Calculations on H_i in amorphous InGaZnO$_{4}$ (Ga–H–In bridge in charge state -1, Ga–H 1.83 Å, H–In 1.88 Å, min. H···O separation 2.54 Å) with r2SCAN meta-GGA (remark: a learned potential made the glass; this method's wavenumbers just missed their lab check) yield an ω$_{max}$ of H (harmonic) of 1454 cm⁻¹ and a Bader charge of the hydrogen atom of -0.48 e.